First-principles data

Q: What does HSE06 give for MnP-type palladium monosilicide?
A: The heat of formation is -0.65 eV/atom.
Experiment gives it a formation enthalpy of -54 kJ/mol.

Q: What does PBEsol give for VSn<sub>2</sub> in No. 181?
A: The heat of formation is 0.05 eV/atom.

Q: What does rSCAN give for Sc<sub>2</sub>TlSe in No. 160 (remark: doubtful: it includes the strain energy of another functional's geometry)?
A: The heat of formation is -1.05 eV/atom.

Task: estimate the PBEsol result for Pt<sub>2</sub>RhCo<sub>4</sub>Ni in No. 123.
Answer: heat of formation -0.02 eV/atom

Task: estimate the SOGGA result for ordered Cs<sub>0.5</sub>Rb<sub>0.5</sub>HgSb<sub>0.5</sub>P<sub>0.5</sub> in No. 164.
Answer: heat of formation -0.27 eV/atom

Task: estimate the r2SCAN result for ordered AgSn<sub>0.5</sub>Ge<sub>0.5</sub>Te<sub>2</sub> in No. 42.
Answer: heat of formation -0.10 eV/atom

Q: What does MACE-MPA-0 (machine-learned potential) give for HgRu<sub>2</sub>P in No. 63 (remark: doubtful: it relaxed to a cell whose proportions differ from the given one's by over 8%)?
A: The heat of formation is -0.17 eV/atom.

Q: What does rSCAN give for Ta<sub>3</sub>B<sub>4</sub> in No. 71 (remark: doubtful: it includes the strain energy of another functional's geometry)?
A: The heat of formation is -0.82 eV/atom.

Q: What does r2SCAN give for ordered Mg<sub>0.2</sub>Zn<sub>0.8</sub>S<sub>0.2</sub>Se<sub>0.8</sub> in No. 160?
A: The heat of formation is -0.98 eV/atom.

Task: estimate the r2SCAN+rVV10 result for V<sub>2</sub>Cu<sub>3</sub>Pd<sub>3</sub> in No. 69.
Answer: heat of formation -0.07 eV/atom

Task: estimate the PBEsol result for Ba<sub>4</sub>AsTe<sub>2</sub>Br in No. 139.
Answer: heat of formation -1.71 eV/atom

Q: What does PET-OMat-S (machine-learned potential) give for Fe<sub>10</sub>MnCo in No. 2?
A: The heat of formation is 0.01 eV/atom.

Q: What does MACE-MPA-0+D3(BJ) (machine-learned potential) give for ordered GaTe<sub>0.5</sub>S<sub>0.5</sub> in No. 156 (P3m1 order with 17% unlike pairs)?
A: The heat of formation is -0.47 eV/atom.

Task: estimate the LDA result for TiV2AlC2 in P63/mmc.
Answer: heat of formation -0.71 eV/atom

Q: What does SCAN+rVV10 give for ordered NaBa<sub>0.5</sub>Sr<sub>0.5</sub>BO<sub>3</sub> in No. 12 (C2/m order with 40% unlike pairs) (remark: doubtful: it includes the strain energy of another functional's geometry)?
A: The heat of formation is -2.85 eV/atom.

Task: estimate the r2SCAN+SOC result for W<sub>3</sub>Ru<sub>3</sub>AgAl in No. 25.
Answer: heat of formation 0.29 eV/atom

Q: What does vdW-DF2 give for C<sub>10</sub>H<sub>4</sub>Cl<sub>2</sub>N<sub>4</sub>Te<sub>4</sub> in No. 14 (remark: doubtful: it includes the strain energy of another functional's geometry)?
A: The heat of formation is 0.11 eV/atom.

Task: estimate the PBEsol result for CdGa<sub>4</sub>P<sub>4</sub>Se in No. 8 (remark: doubtful: it relaxed to a cell whose proportions differ from the given one's by over 8%).
Answer: heat of formation -0.40 eV/atom

Q: What does SOGGA give for Cu2CdSnTe4 in I-42m?
A: The heat of formation is -0.13 eV/atom.

Q: What does r2SCAN give for HfTi<sub>2</sub>Zn<sub>2</sub>Al<sub>2</sub> in No. 8 (Cm order with 70% unlike pairs)?
A: The heat of formation is -0.35 eV/atom.

Task: estimate the TPSS result for TiMn<sub>4</sub>Mo in No. 216.
Answer: heat of formation -0.15 eV/atom

Task: estimate the PBEsol result for BaNiSn<sub>2</sub> in No. 63.
Answer: heat of formation -0.54 eV/atom

Q: What does vdW-DF3-opt2 give for Mg<sub>4</sub>RhPd<sub>2</sub>Ag in No. 166?
A: The heat of formation is -0.54 eV/atom.

Task: estimate the PET-OMat-S (machine-learned potential) result for UFeGa in P-62m.
Answer: heat of formation -0.23 eV/atom

Task: estimate the PBEsol result for Fe<sub>4</sub>CoPdNi<sub>2</sub> in No. 139.
Answer: heat of formation 0.01 eV/atom

Task: estimate the r2SCAN result for HfPd6Al in Amm2.
Answer: heat of formation -0.77 eV/atom

Task: estimate the SevenNet-0 (machine-learned potential) result for BaRuF<sub>6</sub> in No. 166.
Answer: heat of formation -2.58 eV/atom

Q: What does r2SCAN give for Fe5CoNi in R3m (remark: doubtful)?
A: The heat of formation is 0.07 eV/atom.

Task: estimate the r2SCAN result for Ta<sub>4</sub>Co<sub>3</sub>Ir<sub>3</sub>Al<sub>6</sub> in No. 5.
Answer: heat of formation -0.39 eV/atom

Q: What does rVV10 give for C14H18Cu2Cl4N2 in C2/m?
A: The heat of formation is -0.22 eV/atom.

Task: estimate the r2SCAN+SOC result for La<sub>10</sub>Ag<sub>8</sub>ZnAu in No. 139 (remark: doubtful: it includes the strain energy of another functional's geometry).
Answer: heat of formation -0.33 eV/atom

Q: What does r2SCAN give for Lu<sub>3</sub>In<sub>5</sub> in No. 65?
A: The heat of formation is -0.47 eV/atom.